Relaxed structures from a DFT study of interstitial C near the interface of Al2O3 on 4H-SiC(0001)

They can include metastable forms and reference structures, such as a clean host or a free molecule. Learned potentials proposed many of the starting structures, and made any amorphous part.

A periodic cell (Al50C76H4O81Si75, charge +3, net moment 1 μB), relaxed in r2SCAN:
286
Lattice="11.0974 0 0 -0.4268 11.0892 0 0.2194 0.2714 24.2736" pbc="T T T"
C 8.168 0.792 0.116
C 0.362 8.278 0.135
C 10.31 3.066 0.194
C 7.308 3.745 0.211
C 4.287 4.436 0.163
C 1.285 5.208 0.199
C 6.483 6.652 0.238
C 5.568 9.631 0.18
C 0.041 0.094 0.299
C 5.167 1.518 0.319
Si 1.672 7.043 0.328
C 8.636 8.919 0.258
C 2.578 10.477 0.289
C 2.209 2.34 0.376
C 9.453 5.989 0.413
C 3.444 7.502 0.391
Si 6.482 0.272 0.796
Si 8.595 2.512 0.777
Si 5.61 3.268 0.839
Si 4.757 6.164 0.765
Si 6.869 8.4 0.794
Si 0.45 1.845 0.869
Si 7.73 5.444 0.893
Si 3.918 9.233 0.907
Si 0.866 9.915 0.876
Si 8.984 10.684 0.855
Si 3.486 1.079 0.986
Si 2.641 4.073 0.96
Si 10.696 4.736 0.98
Si 9.875 7.713 0.959
C 1.216 6.795 2.28
C 6.484 0.306 2.724
C 8.591 2.505 2.718
C 4.789 6.226 2.72
C 6.891 8.452 2.72
C 3.474 1.063 2.834
C 0.492 1.811 2.773
C 5.603 3.27 2.755
C 2.613 4.052 2.832
C 10.683 4.681 2.84
C 7.745 5.469 2.788
C 9.82 7.735 2.829
C 3.939 9.247 2.788
C 0.922 9.922 2.785
C 9.029 10.668 2.761
C 2.155 7.107 3.068
Si 1.751 0.582 3.426
Si 9.869 1.303 3.397
Si 6.895 2.028 3.371
Si 3.917 2.785 3.436
Si 8.97 4.197 3.428
Si 6.058 4.979 3.402
Si 8.114 7.213 3.415
Si 5.205 7.962 3.388
Si 10.296 9.45 3.438
Si 7.323 10.171 3.388
Si 4.38 10.955 3.429
Si 0.909 3.51 3.466
Si 3.24 5.64 3.538
Si -0.208 6.393 3.479
Si 2.288 8.92 3.532
C 1.762 0.566 5.316
C 9.874 1.308 5.3
C 6.888 2.037 5.282
C 3.905 2.784 5.321
C 0.919 3.518 5.34
C 9.014 4.247 5.317
C 6.033 4.999 5.3
C 0.058 6.474 5.311
C 8.159 7.216 5.306
C 5.181 7.954 5.294
C 10.306 9.445 5.319
C 7.316 10.169 5.289
C 4.338 10.918 5.314
C 3.074 5.727 5.372
C 2.204 8.726 5.367
Si 6.472 0.316 5.932
Si 3.475 1.055 5.943
Si 8.584 2.525 5.94
Si 5.62 3.272 5.936
Si 7.739 5.489 5.94
Si 9.862 7.725 5.944
Si 6.888 8.453 5.939
Si 9.015 10.675 5.935
Si 0.479 1.791 5.952
Si 2.624 3.993 5.979
Si 10.722 4.735 5.96
Si 4.786 6.238 5.971
Si 1.772 6.972 5.954
Si 3.93 9.2 5.969
Si 0.899 9.947 5.974
C 6.458 0.307 7.814
C 3.473 1.053 7.822
C 0.489 1.788 7.833
C 8.581 2.53 7.827
C 5.619 3.278 7.819
C 2.625 4.006 7.848
C 10.726 4.747 7.834
C 7.745 5.496 7.818
C 4.764 6.233 7.843
C 1.766 6.959 7.829
C 9.875 7.715 7.813
C 6.884 8.447 7.823
C 3.905 9.187 7.846
C 0.915 9.92 7.842
C 9.018 10.672 7.817
Si 5.184 1.551 8.448
Si 8.148 0.803 8.462
Si 2.199 2.282 8.476
Si 10.289 3.013 8.459
Si 7.316 3.788 8.478
Si 4.336 4.503 8.471
Si 1.336 5.234 8.48
Si 9.444 6 8.463
Si 6.47 6.723 8.483
Si 3.473 7.461 8.48
Si 0.48 8.191 8.471
Si 8.586 8.949 8.46
Si 5.61 9.678 8.487
Si 2.619 10.427 8.481
Si 10.727 11.15 8.466
C 8.129 0.792 10.35
C 5.186 1.558 10.312
C 10.282 2.994 10.335
C 9.461 6.013 10.326
C 8.584 8.949 10.332
C 10.74 11.127 10.342
C 2.211 2.284 10.374
C 7.324 3.809 10.385
C 4.335 4.494 10.357
C 1.336 5.213 10.375
C 6.473 6.713 10.359
C 3.465 7.448 10.37
C 0.492 8.169 10.354
C 5.598 9.663 10.379
C 2.621 10.428 10.374
Si 0.493 1.768 10.938
Si 8.565 2.511 10.929
Si 9.014 10.664 10.944
Si 6.424 0.298 11.011
Si 3.503 1.064 10.988
Si 5.63 3.268 10.965
Si 2.635 4.004 10.98
Si 10.703 4.731 10.966
Si 4.776 6.22 10.983
Si 1.763 6.922 10.997
Si 9.874 7.724 10.992
Si 6.894 8.428 11.029
Si 3.895 9.165 10.993
Si 0.922 9.88 10.984
Si 7.799 5.543 11.066
H 0.529 1.728 12.408
O 10.573 4.693 12.542
H 4.748 6.201 12.471
O 6.193 0.352 12.63
O 8.429 2.465 12.576
O 5.599 3.195 12.623
O 2.769 4.017 12.649
O 1.836 6.873 12.648
O 9.755 7.903 12.632
O 6.917 8.297 12.62
O 3.784 9.262 12.633
O 0.899 9.667 12.615
O 9.078 10.748 12.568
O 3.639 1.145 12.653
O 8.004 5.718 12.684
Al 4.262 10.831 13.508
Al 3.979 2.881 13.614
Al 8.122 7.442 13.588
Al 9.358 4.114 13.687
Al 1.994 8.48 13.72
Al 10.193 9.436 13.731
Al 9.59 1.048 13.79
Al 6.906 2.37 13.781
Al 2.564 5.431 13.959
O 10.348 2.634 14.119
O 10.536 11.135 14.404
O 7.98 1.034 14.618
O 5.151 1.936 14.647
O 7.744 3.775 14.608
O 8.702 8.928 14.628
O 2.714 10.161 14.611
O 3.939 4.396 14.743
O 2.882 7.095 14.742
O 2.094 1.757 14.844
O 0.46 8.713 14.794
Al 1.139 11.133 14.904
Al 0.724 2.836 15.049
O 1.265 4.581 14.961
O 9.761 5.249 15.057
O 5.161 10.462 15.148
O 7.619 6.832 15.247
Al 7.931 5.147 15.744
Al 6.704 11.173 15.781
Al 0.133 5.512 15.985
Al 3.829 9.62 16.078
Al 8.147 8.382 16.227
Al 4.77 1.373 16.263
Al 4.463 4.406 16.424
Al 2.853 7.17 16.501
O 10.969 2.377 16.6
Al 0.383 8.608 16.616
O 0.61 10.729 16.626
O 0.994 6.881 16.672
O 6.255 4.4 16.761
O 4.537 8.014 16.826
O 2.309 8.891 16.847
O 6.428 1.376 16.904
O 7.364 10.003 16.906
O 3.483 11.129 17.042
O 4.091 2.78 17.139
O 9.707 8.447 17.147
O 8.892 5.055 17.323
O 3.277 5.54 17.268
Al 0.24 0.979 17.614
O 0.345 4.682 17.625
Al 6.868 2.954 17.684
Al 10.044 3.551 17.718
O 7.304 7.437 17.72
Al 1.926 10.448 17.863
O 8.543 2.617 18.102
Al 5.644 7.779 18.188
O 1.872 1.107 18.423
Al 1.88 5.164 18.376
Al 8.662 6.474 18.358
O 9.659 11.166 18.546
Al 3.317 2.12 18.575
O 0.566 9.085 18.616
Al 7.106 10.314 18.677
Al 9.875 9.103 18.938
O 5.546 9.464 18.911
O 10.693 2.496 19.141
O 2.411 3.563 19.188
O 6.17 3.452 19.349
O 2.719 9.935 19.334
Al 9.156 1.431 19.386
O 9.809 7.265 19.438
O 4.613 1.167 19.489
O 5.372 6.463 19.509
O 7.368 0.809 19.566
O 1.669 6.425 19.645
O 8.17 9.307 19.609
Al 4.306 10.458 19.668
O 8.142 5.504 19.768
Al 1.753 8.404 19.816
Al 6.484 5.106 19.924
Al 1.049 2.784 20.045
Al 5.952 2.03 20.431
O 3.303 8.057 20.68
Al 9.403 6.303 20.924
Al 4.398 6.823 21.002
O 10.172 9.698 20.993
O 1.533 1.353 21.058
O 0.599 4.139 21.075
O 9.631 1.177 21.198
Al 1.464 5.758 21.345
Al 8.47 9.189 21.386
O 4.469 10.269 21.447
Al 11.167 0.269 21.488
O 1.333 9.153 21.489
O 4.451 2.528 21.603
O 3.407 5.416 21.564
O 11.014 6.858 21.744
O 8.199 7.405 21.692
O 7.211 2.342 21.795
O 6.414 5.143 21.777
O 9.224 4.697 22.021
O 5.56 7.848 21.99
Al 2.985 9.283 22.031
O 7.24 10.377 21.953
Al 3.018 1.413 22.111
Al 8.266 0.953 22.366
Al -0.085 8.596 22.429
Al 7.638 3.962 22.509
Al 5.748 9.617 22.484
Al 3.96 4.038 22.582
Al 10.807 4.104 22.646
Al 6.825 6.78 22.574
O 1.223 5.09 23.099
O 9.291 9.145 23.119
O 2.765 10.928 23.052
O 0.37 0.331 23.153
O 2.647 2.782 23.183
O 3.109 7.877 23.232
H 5.361 1.784 23.498
H 9.723 6.304 23.598

A periodic cell (Al50C76H4O81Si75, charge +4), relaxed in r2SCAN:
286
Lattice="11.0974 0 0 -0.4268 11.0892 0 0.2194 0.2714 24.2736" pbc="T T T"
C 8.155 0.78 0.109
C 4.266 4.404 0.133
C 10.304 3.064 0.206
C 7.297 3.728 0.196
C 6.474 6.635 0.185
C 3.409 7.496 0.248
C 0.403 8.204 0.179
C 5.563 9.608 0.164
C 0.027 0.077 0.279
C 5.156 1.494 0.304
C 2.192 2.308 0.344
C 1.27 5.218 0.342
C 8.648 8.9 0.256
C 2.56 10.464 0.25
C 9.443 5.966 0.412
Si 4.73 6.154 0.652
Si 6.865 8.38 0.737
Si 6.47 0.246 0.771
Si 8.586 2.501 0.76
Si 5.597 3.247 0.8
Si 1.663 7.012 0.786
Si 3.89 9.2 0.843
Si 0.844 9.888 0.844
Si 8.97 10.671 0.832
Si 0.433 1.825 0.852
Si 2.619 4.027 0.928
Si 7.717 5.428 0.858
Si 3.47 1.053 0.952
Si 10.682 4.72 1.016
Si 9.89 7.687 0.954
C 4.724 6.186 2.623
C 6.448 0.276 2.72
C 8.581 2.506 2.717
C 5.59 3.25 2.739
C 1.711 6.969 2.739
C 6.874 8.413 2.718
C 3.453 1.043 2.814
C 0.469 1.792 2.765
C 2.598 3.99 2.816
C 7.72 5.457 2.775
C 9.856 7.697 2.832
C 3.853 9.194 2.755
C 0.88 9.923 2.756
C 8.992 10.652 2.751
C 10.702 4.729 2.866
Si 3.005 5.738 3.131
Si 5.141 7.92 3.164
Si 6.882 2.006 3.349
Si 6.019 4.967 3.335
Si 1.732 0.554 3.395
Si 9.847 1.289 3.374
Si 3.909 2.767 3.402
Si 0.881 3.493 3.432
Si 8.986 4.21 3.407
Si 0.024 6.463 3.421
Si 8.143 7.183 3.371
Si 2.138 8.702 3.371
Si 10.269 9.435 3.394
Si 7.291 10.146 3.35
Si 4.325 10.901 3.385
C 2.961 5.77 5.242
C 3.793 6.768 5.153
C 4.758 7.721 5.155
C 1.739 0.571 5.296
C 9.855 1.294 5.287
C 6.878 1.994 5.273
C 3.908 2.788 5.301
C 0.916 3.514 5.322
C 9.037 4.211 5.308
C 6.105 4.921 5.272
C 0.022 6.458 5.316
C 8.143 7.177 5.292
C 2.096 8.735 5.302
C 10.261 9.441 5.297
C 7.27 10.133 5.276
C 4.312 10.887 5.288
Si 6.438 0.29 5.937
Si 3.442 1.041 5.935
Si 0.461 1.78 5.944
Si 8.574 2.5 5.941
Si 5.628 3.207 5.946
Si 7.819 5.431 5.948
Si 9.869 7.728 5.946
Si 0.843 9.968 5.944
Si 9.014 10.678 5.935
Si 2.592 3.908 5.976
Si 10.723 4.72 5.962
Si 1.585 7.103 6.022
Si 3.754 9.258 5.976
Si 7.146 8.498 6.05
Si 5.245 6.129 6.231
C 6.443 0.29 7.806
C 3.462 1.047 7.807
C 0.478 1.786 7.82
C 8.571 2.517 7.823
C 5.616 3.261 7.819
C 2.631 4.027 7.822
C 10.722 4.736 7.83
C 7.746 5.478 7.822
C 1.763 6.952 7.838
C 9.866 7.709 7.811
C 6.864 8.422 7.84
C 3.888 9.17 7.821
C 0.897 9.916 7.82
C 9.002 10.665 7.81
C 4.786 6.212 7.931
Si 8.137 0.794 8.47
Si 5.176 1.532 8.458
Si 2.185 2.267 8.472
Si 10.279 3.001 8.466
Si 7.318 3.76 8.502
Si 4.338 4.45 8.514
Si 1.321 5.221 8.493
Si 9.456 5.984 8.48
Si 3.46 7.465 8.501
Si 0.465 8.2 8.493
Si 8.618 8.954 8.491
Si 5.589 9.681 8.494
Si 2.593 10.426 8.482
Si 10.72 11.148 8.469
Si 6.525 6.699 8.572
C 8.116 0.784 10.347
C 5.174 1.549 10.31
C 10.268 2.989 10.333
C 9.456 6.004 10.332
C 8.574 8.944 10.341
C 10.727 11.123 10.337
C 2.199 2.284 10.357
C 7.312 3.798 10.399
C 4.325 4.482 10.378
C 1.331 5.207 10.373
C 6.476 6.704 10.407
C 3.457 7.443 10.369
C 0.481 8.165 10.357
C 5.585 9.651 10.371
C 2.608 10.419 10.36
Si 0.475 1.77 10.931
Si 8.55 2.505 10.936
Si 6.404 0.295 11.006
Si 3.488 1.06 10.978
Si 5.614 3.254 10.995
Si 2.615 3.999 10.995
Si 10.69 4.727 10.969
Si 4.759 6.217 10.999
Si 1.748 6.921 11.001
Si 9.86 7.72 10.999
Si 6.875 8.438 11.045
Si 3.878 9.171 10.995
Si 0.907 9.885 10.982
Si 8.997 10.673 10.95
Si 7.798 5.533 11.088
H 0.53 1.735 12.4
O 10.579 4.686 12.542
H 4.724 6.204 12.484
O 6.18 0.329 12.617
O 3.61 1.124 12.633
O 8.419 2.452 12.576
O 5.572 3.171 12.642
O 1.832 6.878 12.643
O 9.752 7.908 12.632
O 6.914 8.308 12.631
O 3.771 9.259 12.628
O 0.897 9.672 12.606
O 9.073 10.754 12.569
O 2.735 4.005 12.655
O 8.013 5.715 12.698
Al 4.268 10.833 13.527
Al 8.123 7.457 13.604
Al 3.872 2.817 13.668
Al 9.357 4.137 13.699
Al 2 8.487 13.725
Al 10.202 9.448 13.741
Al 9.58 1.063 13.792
Al 6.89 2.381 13.792
Al 2.56 5.431 13.975
O 10.338 2.647 14.126
O 10.555 11.162 14.382
O 7.966 1.04 14.612
O 5.105 1.875 14.64
O 7.737 3.786 14.605
O 8.711 8.942 14.629
O 2.723 10.182 14.605
O 3.916 4.377 14.75
O 2.885 7.101 14.737
O 2.121 1.815 14.775
O 0.468 8.721 14.788
Al 1.162 11.168 14.88
Al 0.718 2.866 15.046
O 1.251 4.604 14.965
O 9.755 5.272 15.059
O 5.188 10.415 15.136
O 7.615 6.849 15.252
Al 7.916 5.159 15.749
Al 6.701 11.171 15.78
Al 0.125 5.537 15.996
Al 3.852 9.617 16.082
Al 8.154 8.403 16.236
Al 4.768 1.393 16.292
Al 4.454 4.422 16.43
Al 2.86 7.18 16.503
O 10.995 2.404 16.608
Al 0.396 8.626 16.616
O 0.635 10.758 16.597
O 6.25 4.409 16.749
O 1.002 6.901 16.67
O 4.543 8.008 16.824
O 2.325 8.908 16.848
O 6.43 1.39 16.892
O 7.384 10.023 16.91
O 3.502 11.128 17.035
O 4.08 2.8 17.145
O 9.72 8.475 17.139
O 8.882 5.062 17.321
O 3.27 5.553 17.27
Al 0.257 0.987 17.59
O 0.339 4.717 17.637
Al 6.88 2.965 17.672
Al 10.047 3.574 17.73
O 7.311 7.456 17.723
Al 1.938 10.478 17.854
O 8.553 2.614 18.071
Al 5.644 7.782 18.193
O 1.875 1.142 18.392
Al 1.876 5.197 18.393
Al 8.66 6.482 18.357
Al 3.306 2.159 18.591
O 0.583 9.099 18.597
O 9.691 11.206 18.55
Al 7.117 10.318 18.682
Al 9.897 9.1 18.939
O 5.548 9.482 18.89
O 10.665 2.58 19.189
O 2.399 3.595 19.207
O 6.188 3.455 19.337
Al 9.165 1.454 19.38
O 9.831 7.262 19.415
O 2.686 10.024 19.362
O 4.617 1.197 19.466
O 5.371 6.449 19.49
O 7.375 0.818 19.562
O 8.197 9.322 19.609
Al 4.308 10.481 19.646
O 1.686 6.457 19.669
O 8.149 5.513 19.768
Al 1.781 8.425 19.798
Al 6.488 5.109 19.91
Al 1.034 2.833 20.076
Al 5.962 2.028 20.411
O 3.389 8.136 20.576
Al 9.438 6.294 20.902
O 1.52 1.366 21.037
Al 4.422 6.879 20.996
O 10.209 9.689 20.994
O 9.624 1.169 21.19
O 0.671 4.173 21.159
Al 1.492 5.815 21.39
Al 8.506 9.187 21.386
O 4.505 10.345 21.424
Al 11.161 0.271 21.469
O 1.369 9.077 21.498
O 4.433 2.551 21.587
O 3.413 5.481 21.591
O 11.015 6.835 21.739
O 8.285 7.401 21.702
O 7.203 2.332 21.792
O 6.436 5.136 21.764
O 5.704 7.869 21.846
O 9.242 4.687 22.018
Al 3.025 9.335 21.983
O 7.263 10.356 21.968
Al 3.003 1.434 22.079
Al 8.259 0.939 22.345
Al 5.742 9.594 22.444
Al 7.652 3.951 22.482
Al 3.943 4.053 22.548
Al 6.881 6.776 22.512
Al -0.034 8.542 22.459
Al 10.835 4.176 22.689
O 2.742 10.96 23.022
O 0.36 0.355 23.137
O 3.499 8.075 23.116
O 9.335 9.142 23.131
O 2.604 2.799 23.157
O 1.217 5.228 23.202
H 5.351 1.762 23.482
H 9.724 6.283 23.598

A periodic cell (Al50C76H4O81Si75, charge +1, net moment 1 μB), relaxed in r2SCAN:
286
Lattice="11.0974 0 0 -0.4268 11.0892 0 0.2194 0.2714 24.2736" pbc="T T T"
C 4.275 4.348 0.045
C 3.388 7.511 0.041
C 8.17 0.773 0.124
C 6.528 6.636 0.104
C 10.321 3.057 0.223
C 7.311 3.719 0.207
Si 4.717 6.163 0.207
C 0.429 8.178 0.21
C 5.579 9.604 0.159
C 0.052 0.065 0.292
C 5.171 1.491 0.322
C 8.669 8.888 0.262
C 2.579 10.45 0.259
C 2.208 2.318 0.378
C 1.286 5.209 0.378
C 9.452 5.952 0.438
Si 6.48 0.238 0.801
Si 8.602 2.494 0.792
Si 5.613 3.246 0.823
Si 1.712 6.983 0.837
Si 6.878 8.373 0.758
Si 3.918 9.164 0.849
Si 0.452 1.816 0.887
Si 7.717 5.418 0.882
Si 0.867 9.868 0.878
Si 8.993 10.658 0.854
Si 3.484 1.047 0.973
Si 2.642 4.047 0.991
Si 9.906 7.673 0.992
Si 10.7 4.713 1.057
C 4.403 6.162 1.925
C 6.46 0.266 2.728
C 8.593 2.496 2.733
C 6.888 8.396 2.712
C 3.466 1.034 2.825
C 0.483 1.774 2.784
C 5.594 3.264 2.759
C 7.726 5.451 2.79
C 1.75 6.947 2.783
C 3.885 9.152 2.76
C 0.914 9.898 2.778
C 9.017 10.639 2.758
C 2.62 4.003 2.86
C 10.719 4.717 2.892
C 9.87 7.684 2.85
C 4.754 6.173 3.182
Si 1.749 0.531 3.427
Si 9.861 1.275 3.406
Si 6.887 1.996 3.375
Si 9.004 4.206 3.443
Si 8.156 7.178 3.428
Si 2.176 8.665 3.431
Si 10.296 9.417 3.428
Si 7.316 10.14 3.386
Si 4.331 10.885 3.412
Si 3.907 2.763 3.459
Si 0.902 3.475 3.474
Si 6.121 4.894 3.527
Si 0.045 6.46 3.473
Si 5.216 8.035 3.481
Si 2.93 5.709 3.554
C 1.753 0.53 5.318
C 9.861 1.275 5.306
C 6.874 2 5.288
C 3.896 2.754 5.343
C 9.002 4.221 5.332
C 8.147 7.183 5.322
C 5.173 7.942 5.348
C 2.183 8.658 5.327
C 10.293 9.415 5.317
C 7.305 10.132 5.29
C 4.316 10.877 5.306
C 0.904 3.479 5.351
C 6.036 4.947 5.381
C 2.996 5.702 5.413
C 0.047 6.45 5.352
Si 6.452 0.274 5.932
Si 3.46 1.021 5.949
Si 8.575 2.496 5.947
Si 9.008 10.64 5.938
Si 0.471 1.754 5.957
Si 5.607 3.221 5.976
Si 2.6 3.966 5.997
Si 10.716 4.717 5.968
Si 7.743 5.461 5.981
Si 4.737 6.197 5.983
Si 1.737 6.949 6.004
Si 9.86 7.69 5.953
Si 6.888 8.423 5.969
Si 3.878 9.168 5.971
Si 0.902 9.895 5.954
C 6.441 0.275 7.817
C 3.461 1.022 7.831
C 0.477 1.757 7.839
C 8.569 2.501 7.834
C 5.608 3.242 7.849
C 10.717 4.718 7.848
C 7.74 5.47 7.848
C 9.862 7.692 7.829
C 6.872 8.418 7.845
C 0.905 9.888 7.837
C 9.003 10.641 7.822
C 2.611 3.973 7.867
C 4.746 6.204 7.857
C 1.75 6.939 7.873
C 3.883 9.159 7.854
Si 8.137 0.771 8.462
Si 5.172 1.514 8.461
Si 2.187 2.25 8.484
Si 10.281 2.984 8.463
Si 7.312 3.757 8.491
Si 4.324 4.472 8.483
Si 1.327 5.205 8.494
Si 9.444 5.972 8.479
Si 6.46 6.691 8.499
Si 3.46 7.434 8.498
Si 0.467 8.167 8.489
Si 8.578 8.918 8.473
Si 5.593 9.646 8.493
Si 2.603 10.397 8.486
Si 10.718 11.116 8.46
C 5.172 1.533 10.327
C 10.268 2.974 10.342
C 9.458 5.99 10.345
C 8.571 8.926 10.347
C 10.723 11.104 10.341
C 8.114 0.768 10.356
C 2.194 2.262 10.388
C 7.319 3.783 10.399
C 4.325 4.473 10.37
C 1.328 5.192 10.39
C 6.464 6.687 10.38
C 3.454 7.429 10.39
C 0.479 8.153 10.377
C 5.581 9.639 10.395
C 2.605 10.409 10.386
Si 0.469 1.747 10.933
Si 8.55 2.49 10.924
Si 8.993 10.646 10.937
Si 6.402 0.279 11.01
Si 3.484 1.05 10.992
Si 5.618 3.251 10.955
Si 2.619 3.987 10.98
Si 10.692 4.716 10.969
Si 4.761 6.203 10.988
Si 1.747 6.907 10.998
Si 9.856 7.712 10.995
Si 6.871 8.41 11.03
Si 3.873 9.152 10.994
Si 0.901 9.873 10.981
Si 7.789 5.526 11.067
H 0.494 1.7 12.407
H 4.727 6.175 12.479
O 6.177 0.328 12.637
O 8.427 2.437 12.581
O 5.602 3.19 12.623
O 10.598 4.671 12.551
O 9.75 7.894 12.645
O 6.908 8.277 12.627
O 3.744 9.246 12.646
O 0.883 9.685 12.625
O 9.073 10.74 12.569
O 3.628 1.142 12.666
O 2.762 4.008 12.656
O 8.021 5.686 12.697
O 1.828 6.863 12.66
Al 4.247 10.825 13.503
Al 3.995 2.903 13.597
Al 8.124 7.438 13.584
Al 9.35 4.146 13.675
Al 2.006 8.493 13.703
Al 10.176 9.451 13.715
Al 9.567 1.07 13.766
Al 6.904 2.38 13.78
Al 2.551 5.446 13.942
O 10.321 2.65 14.144
O 10.498 11.149 14.418
O 7.963 1.046 14.621
O 7.739 3.785 14.612
O 8.701 8.931 14.629
O 2.712 10.165 14.628
O 5.14 1.96 14.659
O 3.934 4.42 14.738
O 2.876 7.112 14.747
O 0.469 8.755 14.798
O 2.051 1.738 14.874
Al 1.112 11.11 14.877
O 1.263 4.591 14.972
Al 0.704 2.847 15.054
O 9.759 5.276 15.054
O 5.151 10.472 15.155
O 7.61 6.845 15.253
Al 7.929 5.161 15.737
Al 6.685 11.194 15.783
Al 0.132 5.533 15.983
Al 3.826 9.634 16.088
Al 8.144 8.408 16.226
Al 4.742 1.399 16.268
Al 4.445 4.43 16.42
Al 2.85 7.188 16.503
O 10.953 2.424 16.629
Al 0.379 8.64 16.618
O 0.601 10.717 16.617
O 0.987 6.913 16.663
O 6.235 4.416 16.762
O 4.542 8.018 16.813
O 6.402 1.393 16.906
O 2.327 8.909 16.901
O 7.377 10.036 16.9
O 4.056 2.81 17.132
O 3.478 11.14 17.057
O 9.702 8.478 17.152
O 8.882 5.085 17.315
O 3.26 5.563 17.279
Al 0.227 0.978 17.548
O 0.334 4.73 17.638
Al 6.85 2.968 17.678
Al 10.025 3.598 17.743
O 7.301 7.471 17.722
Al 1.911 10.494 17.877
O 8.525 2.638 18.071
Al 5.634 7.8 18.191
Al 8.665 6.508 18.345
O 1.831 1.169 18.369
Al 1.866 5.205 18.401
O 9.662 11.252 18.543
Al 3.278 2.167 18.574
O 0.573 9.104 18.599
Al 7.117 10.341 18.673
O 5.537 9.513 18.857
Al 9.892 9.108 18.964
O 10.61 2.654 19.237
O 2.379 3.603 19.208
O 6.174 3.471 19.349
O 4.615 1.228 19.431
Al 9.145 1.491 19.393
O 9.849 7.265 19.407
O 2.631 10.125 19.429
O 5.38 6.466 19.493
O 7.364 0.835 19.559
O 8.185 9.334 19.601
Al 4.296 10.514 19.611
O 8.162 5.521 19.748
O 1.674 6.459 19.684
Al 1.762 8.418 19.782
Al 6.499 5.124 19.911
Al 1.005 2.856 20.086
Al 5.936 2.041 20.422
O 3.422 8.188 20.44
Al 9.455 6.293 20.892
O 10.203 9.733 20.95
O 1.487 1.384 21.03
Al 4.398 6.922 20.981
O 9.601 1.189 21.206
O 0.681 4.189 21.186
Al 1.485 5.831 21.423
Al 8.525 9.219 21.39
O 4.533 10.381 21.385
Al 11.136 0.292 21.484
O 1.348 9.039 21.463
O 4.38 2.543 21.567
O 3.412 5.51 21.59
O 8.3 7.434 21.628
O 6.475 5.155 21.749
O 11.01 6.834 21.749
O 7.182 2.342 21.798
O 5.684 7.869 21.861
Al 3 9.438 21.878
O 9.249 4.697 22.018
O 7.264 10.365 21.965
Al 2.95 1.444 22.105
Al 8.245 0.951 22.378
Al 3.876 4.026 22.53
Al 7.657 3.959 22.505
Al 6.934 6.8 22.458
Al -0.004 8.523 22.521
Al 5.735 9.613 22.452
Al 10.843 4.196 22.729
O 3.393 8.166 22.971
O 2.741 10.974 23.003
O 0.384 0.323 23.14
O 9.357 9.125 23.12
O 2.559 2.803 23.17
O 1.235 5.246 23.223
H 5.362 1.768 23.5
H 9.727 6.273 23.624
